We ran rev-vdW-DF2 on SiF4 adsorbed on Mo(110) precovered with 14.3 Si per nm² (1.12 nm² cell) and found that its net Bader charge of the adsorbate is -0.05 e, its ΔΦ (after minus before adsorption) is 0.02 eV and its highest harmonic vibrational frequency of the adsorbate is 979 cm-1.
We ran RPBE//PBE0-D3(BJ) on the gas-phase reaction Ru(C2H5)Cp(CO)2 → RuHCp(CO)2 + C2H4 (remark: the same calculation in ωB97M-V missed its lab check on main-group barriers; a bond opens before this saddle, over an unknown barrier) and found that its single-step activation enthalpy at 298 K is 186.6 kJ mol⁻¹.
We ran r2SCAN+rVV10 on AlN (wurtzite), Ca content 8.33% and Zr content 8.33% of cation sites (stress-free, one quasi-random Al40Ca4Zr4N48 cell, uniform polarization reversal through the layered hexagonal structure) (remark: not checked against measurements) and found that its ferroelectric switching barrier is 195.0 meV per formula unit, its relative energy of the reversed state (initial state = 0, dopants not redistributed) is 14.9 meV per formula unit and its Ps = ΔP/2 along the c axis is 121.8 μC/cm².
We ran r2SCAN+rVV10 on the anatase modification of TiO2 ((100) film at -0.5% biaxial strain, space group Imma, the ideal anatase cell's axes) (remark: not checked against measurements) and found that its a-axis lattice constant is 3.791 angstrom, its b-axis length is 3.756 angstrom, its lattice constant c is 9.480 angstrom and its formula-unit volume is 33.74 Å^3.
We ran HSE06 on r2SCAN geometries on an O atom (bonded to 2 In and 1 Ga; to 3 In without the defect; 2.27 Å from the defect) at an O vacancy (charge +2; the missing O was bonded to 1 In and 2 Ga; nearest metals Ga at 2.0 Å, Ga at 2.1 Å, In at 2.2 Å, Ga at 3.2 Å and In at 3.2 Å) in amorphous In-Ga-O with In:Ga = 3:1 (remark: such values missed their lab check; a learned potential made the glass) and found that its ¹⁷O quadrupole coupling C_Q (eQV_zz/h) is 6.03 MHz.
When tetragonal HfO2:Ge (P42/nmc, Ge at 25% of cations) (stress-free, one quasi-random Hf24Ge8O64 cell) is calculated with GGA-PBEsol (remark: the same calculation in r2SCAN+rVV10 missed its lab check; the tetragonal cell is distorted, and is tetragonal only on average; the cell is held, and may deform if free), the ⟨ε^S⟩, static relative permittivity is 31.3, the smallest principal component of the clamped static dielectric tensor is 18.0, the middle principal static relative permittivity at fixed strain is 30.5 and the ε_max^S (static, largest principal value) is 45.4.
When an ordered monolayer of the thiol C4H10S (R-SH → RS* + ½ H2, R = butyl) on bare (100)-oriented copper surface (3.94 molecules per nm², 1 per cell) is calculated with BEEF-vdW on rev-vdW-DF2 geometries (remark: not checked against measurements; without the metal adatoms that real thiolates bind), the ΔE_rxn per molecule (vs uncoated surface + gas, negative if favourable) is -1.29 eV.
When the reaction Ni(acac)* + H* → Ni* + Hacac* on Ni(111) (Hacac: acetylacetone (enol), acac: acetylacetonate) is calculated with optB88-vdW//rev-vdW-DF2 (remark: the same calculation in rev-vdW-DF2 missed its lab check; the saddle is only one stage's, and another may be higher; DFT didn't follow the whole path), the E_act vs. separately adsorbed reactants is 1.36 eV.
We ran HISS on Mg at an interstitial site in elemental silicon (net spin 0 μB at charge +2 and 1 μB at charge +1) (remark: depends on the cell's size; such values missed their lab check) and found that its reorganization energy in charge state +2, from the optimized geometry of charge state +1 is 0.01 eV, its Huang-Rhys parameter for charge state +2, from the relaxed geometry of charge state +1 is 0.17, its 1D effective phonon energy ħΩ, charge +2, +2/+1 CCD is 33 meV, its reorganization energy in charge state +1, from the optimized geometry of charge state +2 is 0.01 eV, its Huang-Rhys parameter for charge state +1, from the relaxed geometry of charge state +2 is 0.16 and its 1D effective phonon energy ħΩ, charge +1, +2/+1 CCD is 32 meV.
We ran r2SCAN meta-GGA on an O atom (neighbours Zn at 1.89 Å (which has 3 O), Zn at 2.01 Å (4 O), Zn at 2.07 Å (4 O), Ga at 2.08 Å (4 O); 2.62 Å from the defect) at an O vacancy (charge +1; the missing O was bonded to 1 Ga and 3 Zn; nearest metals Ga at 1.9 Å, Zn at 2.2 Å, Zn at 2.3 Å, Zn at 2.5 Å and Zn at 3.5 Å) in amorphous Ga-Zn-O with Ga:Zn = 1:2 (remark: not checked against measurements; a learned potential made the glass; it may ionize in a larger cell; this form is never the stable one in HSE06) and found that its ¹⁷O isotropic hyperfine coupling constant is -116 MHz, its smallest-magnitude principal component of the oxygen-17 hyperfine interaction is -107 MHz, its intermediate-magnitude principal value of the ¹⁷O hyperfine tensor is -107 MHz and its principal ¹⁷O hyperfine coupling constant of largest magnitude is -133 MHz.
When hexagonal Ba5Ga5Pb (P-6m2) (r2SCAN structure) is calculated with r2SCAN + Boltzmann transport with a constant mean free path (remark: not checked against measurements), the [ρ(B) − ρ(0)]/ρ(0) (orbital, B ⊥ J, mean of three axes, Bλ = 100 T nm) is 1.5 %, the [ρ(B) − ρ(0)]/ρ(0) (orbital, B ⊥ J, mean of three axes, Bλ = 1000 T nm) is 43 %, the longitudinal orbital magnetoresistance Δρ/ρ at Bℓ = 100 T nm, averaged over three axes is 0.57 % and the longitudinal orbital magnetoresistance Δρ/ρ at Bℓ = 1000 T nm, averaged over three axes is 10 %.
We ran r2SCAN ΔSCF on r2SCAN+rVV10 geometries on a Ti atom (bonded to 4 N, and to O of the surface) of intact adsorbed Ti(NMe2)4 on clean MgO(100) (coverage 0.71 per nm²) (remark: not checked against measurements; less sure for a transition metal in a compound) and found that its core-level Ti 2p3/2 binding-energy shift (relative to Ti bonded to 4 N in gaseous Ti(NMe2)4) is 0.12 eV, its initial-state part of the Ti 2p3/2 shift (relative to Ti bonded to 4 N in gaseous Ti(NMe2)4) is 1.17 eV and its final-state (screening) part of the Ti 2p3/2 shift (relative to Ti bonded to 4 N in gaseous Ti(NMe2)4) is -1.05 eV.
We ran HSE06 (relaxed in HSE06) on interstitial H in amorphous In-Ga-Zn oxide (In:Ga:Zn = 3:1:1) (remark: a learned potential made the glass; the activation energy is too high, to judge by measurements) and found that its sample-to-sample standard deviation of the long-range migration barrier out of the deepest site, charge state +1 is 0.15 eV.
We ran optB88-vdW//r2SCAN+rVV10 on (cyclopentadienyl)tris(dimethylamido)hafnium adsorbed on a full inhibitor layer of CF3COOH (bound by CF3COOH + NH2* → C2O2F3* + NH3; 3.4 per nm²) on a-Si3N4 with an areal density of 4.3 per nm² for NH2 and 4.3 per nm² for NH (1.16 nm² cell) (remark: not checked against measurements; one patch of a glass that a learned potential made; the slab has a lower form) and found that its adsorption energy of the intact molecule, negative when bound is -1.05 eV.
We ran r2SCAN-D4//ωB97X-D3(BJ) on the gas-phase protolysis MoH2Cp2 + N2H4 → MoH2(NH2NH)Cp + CpH (remark: the same calculation in ωB97M-V missed its lab check on transition metals' reaction enthalpies) and found that its enthalpy change from reactants to products at 298 K is 131.2 kJ mol⁻¹.
We ran PBEsol on rescaled r2SCAN geometries on cleavage along a (111) plane doped with Pd at Al sites in cubic aluminium (Fm-3m) (3.63 Pd per nm² or 1 per 4 primitive cells of the plane, neutral cell, cut between atomic planes 2.30 Å apart) (remark: not checked against measurements) and found that its change in the work of rigid separation from the pure host value, per palladium atom is 0.14 eV, its maximum traction under rigid separation (estimated at the r2SCAN peak-traction opening) is 13.2 GPa and its relative shift of the maximum traction from the pure-crystal value, estimated at the opening of maximum traction in r2SCAN is 9.0 %.
We ran PBE0-D3(BJ) on gaseous In(thd)3 (thd: 2,2,6,6-tetramethyl-3,5-heptanedionato) and found that its μ is 1.95 D, its HOMO level is -6.59 eV, its calculated ΔE_HOMO-LUMO is 5.44 eV, its E_ZPVE is 2224.1 kJ mol⁻¹, its S° at T = 298 K is 1112 J/(mol K) and its strongest IR band position (harmonic) is 1570 cm-1.
When N on P's site in zinc-blende BP (F-43m) (neutral) is calculated with r2SCAN meta-GGA, the diagonal element of the isotropic on-site force-constant matrix of N is 18.4 eV/Å².
We ran RPBE//r2SCAN+rVV10 on the reaction Hf(C2H5)2* + F* + Zn(C2H5)2(g) → Hf(C2H5)3* + ZnF(C2H5)(g) at a top Hf atom (originally bonded to 6 F) on amorphous HfF4 (1.39 nm² cell) (remark: not checked against measurements; one site of one small amorphous model) and found that its energy of reaction for ligand uptake is 2.24 eV.
We ran HSE06 hybrid DFT on H at an interstitial site in hexagonal lanthanum sesquioxide (charge 0, spin 1/2, about D3d symmetry, nucleus: O with 6 La at 2.72 to 2.74 Å and 1 H at 3.05 Å, 3.05 Å from the atom with the most spin, mean of 2 alike) (remark: this charge is never the stable one) and found that its ¹⁷O HFC principal value Aii (lowest in magnitude) is 0.19 MHz, its intermediate-magnitude principal value of the ¹⁷O hyperfine tensor is 0.19 MHz, its ¹⁷O principal hyperfine coupling constant (largest in magnitude) is -4.78 MHz and its core contribution to the ¹⁷O Fermi contact term is 1.25 MHz.
We ran HSE06 on r2SCAN geometries on an O atom (bonded to 1 In and 2 Ga; 2.80 Å from the defect) at an O vacancy holding two H (charge +2; as one H on metal and a hydroxyl; the missing O was bonded to 2 In, 1 Ga and 1 Zn; nearest metals Ga at 1.8 Å, In at 2.2 Å, Zn at 2.5 Å, In at 2.5 Å and In at 3.6 Å) in In-Ga-Zn oxide (amorphous, 2:3:1 metal atomic ratio) (remark: such values missed their lab check; a learned potential made the glass) and found that its ¹⁷O quadrupole coupling C_Q (eQV_zz/h) is 5.17 MHz.
When an O atom (bonded to 1 In, 1 Ga and 1 Zn; 4.00 Å from the defect) at interstitial H (charge -1; as a hydroxyl; nearest metals Zn at 2.4 Å, Zn at 2.5 Å, In at 2.6 Å, In at 2.8 Å and In at 3.0 Å) in In-Ga-Zn oxide (amorphous, 2:1:1 metal atomic ratio) is calculated with HSE06 on r2SCAN geometries (remark: such values missed their lab check; a learned potential made the glass; metals trap two of the electrons, and in HSE06 such forms are almost never as stable as charge +1), the ¹⁷O quadrupole coupling C_Q (eQV_zz/h) is 4.91 MHz.
When C2H2N3⁻ dissolved in water (singlet; ligand, in any protonation state: 1,2,4-triazole) is calculated with B3LYP-D4/C-PCM with no outer waters, the harmonic frequency of the highest-energy normal mode is 3214 cm-1.
When a B substitutional on Zn in zinc monoxide (charge +1, no free-carrier scattering, 1e20 defects/cm³, averaged over directions) is calculated with PBEsol (partly with r2SCAN force constants) + T-matrix and Boltzmann transport (remark: the same calculation in r2SCAN missed its lab check on dopants that give free carriers; the defect's scattering is probably a little low), the lattice contribution to the thermal conductivity at 200 K is 52.8 W m⁻¹ K⁻¹, the lattice contribution to the thermal conductivity at 400 K is 25.6 W m⁻¹ K⁻¹ and the lattice contribution to the thermal conductivity at 600 K is 16.2 W m⁻¹ K⁻¹.
We ran rev-vdW-DF2 on the reaction Ir(acac)(CO)2* + H* → Ir(CO)2* + Hacac* on Al/Ir-terminated IrAl(110) (Hacac: acetylacetone (enol), acac: acetylacetonate) (remark: the saddle is only one stage's, and another may be higher; DFT didn't follow the whole path) and found that its dTS(Ir-O), breaking bond is 2.19 angstrom, its transition-state O–H distance for the bond being formed is 1.29 angstrom, its imaginary frequency of the transition state (magnitude, rigid slab) is 1301 cm-1, its net Bader charge of the adsorbate at the transition state is -1.30 e and its ZPE(TS) − ZPE(reactant state) is -0.09 eV.
When the gas-phase reaction InMe2(NEt2) → InMe2 + NEt2 is calculated with a collision-limit estimate on CCSD(T)//PBE0-D3(BJ) (remark: not checked against measurements), the upper-limit estimate of log10(k∞ / s⁻¹) at T = 200 °C is -9.9, the upper-limit estimate of log10(k∞ / s⁻¹) at T = 300 °C is -4.7 and the upper-limit estimate of log10(k∞ / s⁻¹) at T = 400 °C is -1.0.
When the reaction O-H* + (O)2Hf(NEtMe)2* → (O)3Hf(NEtMe)* + HNEtMe (later ligand exchange; following O-H* + Hf(NEtMe)4 → O-Hf(NEtMe)3* + HNEtMe and then O-H* + O-Hf(NEtMe)3* → (O)2Hf(NEtMe)2* + HNEtMe; the grafted Hf is bonded to three O of the surface) on hydroxylated monoclinic HfO2(-111) with 2.3×10¹⁴ cm⁻² terminal and 2.3×10¹⁴ cm⁻² bridging OH groups (1.31 nm² cell) is calculated with transition-state theory on rev-vdW-DF2//r2SCAN+rVV10 (remark: r2SCAN+rVV10 missed its lab check on barriers; a lower path may exist; the products lie above the transition state), the lg(k/s⁻¹) at 100 °C is -1.0, the lg(k/s⁻¹) at 200 °C is 1.9, the lg(k/s⁻¹) at 300 °C is 3.8 and the lg(k/s⁻¹) at 400 °C is 5.1.
When a free-standing [111] nanowire (d = 0.43 nm) of cubic ruthenium monosilicide (Pm-3m) (6 atoms per repeat, as Ru3Si3) is calculated with r2SCAN meta-GGA (remark: this method missed its lab check on elements' work functions; magnetic here, unlike the bulk, perhaps spuriously), the Φ is 4.38 eV.
We ran B2GP-PLYP-D3(BJ)//ωB97X-D3(BJ) on the dissociative attachment process e + OsOCl2 → O⁻ + OsCl2 in the gas phase (remark: not checked against measurements) and found that its thermochemical threshold at 0 K is 4.63 eV.
When a Zn atom (neighbours O at 1.96, 1.96 and 1.99 Å; H at 1.60 Å; nearest metal Ga at 2.91 Å; 1.6 Å from the defect) at an O vacancy holding two H (charge 0; as two H on metals; the missing O was bonded to 3 In and 1 Zn; nearest metals Zn at 1.9 Å, In at 2.2 Å, In at 2.2 Å, In at 2.3 Å and Zn at 3.0 Å) in a-InGaZnO4 is calculated with r2SCAN meta-GGA (remark: not checked against measurements; a learned potential made the glass; with the core hole its sign may differ), the initial-state contribution to the Zn 1s binding energy shift from the average over Zn atoms in the defect-free film is 0.77 eV and the initial-state zinc 1s core-electron binding energy minus that of the same atom without the defect is 0.54 eV.
When the gas-phase reaction AsH2(OiPr) → AsH3 + Me2CO is calculated with ωB97M(2)//PBE0-D3(BJ) (remark: not checked against measurements), the single-step enthalpy barrier at 298 K is 273.5 kJ mol⁻¹.
When pseudomorphic Pt/W(110) is calculated with rev-vdW-DF2 (remark: the same calculation in r2SCAN+rVV10 missed its lab check on wetting; the program warned about an electronic state), the Eb(1 ML) = (E_slab + N E_atom − EML/slab)/N is 6.93 eV.